DFT results

Formula; Case; Functional; Remark; Increase in s-electron count within the atomic sphere relative to the same atom without the defect
InGaZnO4 quenched into the amorphous state at 270 K ps⁻¹; "Ga atom (with a share of the trapped electrons; neighbours O at 1.86, 1.86 and 1.88 Å; nearest metal Zn at 2.45 Å; 1.96 Å from the defect) at an O vacancy (charge 0; the missing O was bonded to 1 In, 1 Ga and 1 Zn; nearest metals Zn at 1.3 Å, Ga at 2.0 Å, In at 2.4 Å, Ga at 3.2 Å and Ga at 3.5 Å)"; r²SCAN; a learned potential made the glass; 0.07